DFT results

- monoclinic NaSbO2 in C2/c: MACE-MPA-0 (machine-learned potential) bulk modulus 37 GPa
- orthorhombic SnInPt(010) surface in Pmmn, film 4.5 angstroms in thickness: PBEsol mean distance to the nearest neighbour 2.700 Å, distance between the film's outermost nuclei 2.589 Å, shortest distance between two atoms 2.659 Å
- trigonal ordered Cd0.25Mg0.25Zn0.5S in P3m1, neutral Mg_S (next to 1 Mg and 3 Zn), 32-atom cell, chemical potentials of the pure elements: PBEsol formation energy 4.47 eV
- rhombohedral Bi2SnInAu2 in R3m: PBEsol volume 26.2 Å³ per atom